DFT results

At the DFT-PBEsol level, tetragonal NbZn2 (I4/mmm, no. 139) shows a formation energy from the elements of -0.10 eV atom⁻¹.